Computed values

Na2Ba2UO2S4 in P-1 was studied in r2SCAN, where its elastic constant C$_{24}$ equals 10.3 GPa, its elastic constant C$_{25}$ equals 3.7 GPa, its elastic constant C$_{26}$ equals -6.2 GPa, its elastic constant C$_{34}$ equals -0.9 GPa, its elastic constant C$_{35}$ equals -7.4 GPa and its elastic constant C$_{36}$ equals -7.7 GPa.
Within r2SCAN, BaSrNi4Sn2 in P-6m2 is found to have a 5p orbital population per Sn atom (occupied states) of 3.5 and a normalized first moment of the occupied Sn 5p projected density of states about E$_F$ of -3.02 eV.